Al₃CoIr₂ (P4/mmm), neutral iridium vacancy defect, 24-atom cell
functional: r²SCAN
D(E) averaged from about 0.4 eV below to about 0.4 eV above E_F: 0.247 states/eV per atom
spin polarization near the Fermi level: 27.07 %
cell spin magnetic moment: 2.372 Bohr magnetons
largest single-site spin moment (m_max): 0.776 Bohr magnetons

Ba7Ca (Fm-3m), neutral Ba-on-Ca antisite, 32-atom cell, Ba-rich
functional: r²SCAN
formation enthalpy: 0.21 eV

Ba4Zn2PNAs2 (Pm)
functional: AM05
remark: doubtful: it includes the strain energy of another functional's geometry
energy of mixing ΔE_mix (reference states: Ba₂ZnNAs and Ba₂ZnPAs, both in space group P21/m): 14.90 meV atom⁻¹

Au₂K₃RbP₂ (Pm), cesium replacing potassium (site 2 of 3), 1 in 12
functional: r²SCAN
a-axis length: 6.155 Å
b-axis length: 6.294 Å
lattice constant c: 6.328 Å
mean distance between the dopant and its 15 nearest neighbours: 3.751 Å
volumetric strain based on volume per atom: 1.646 %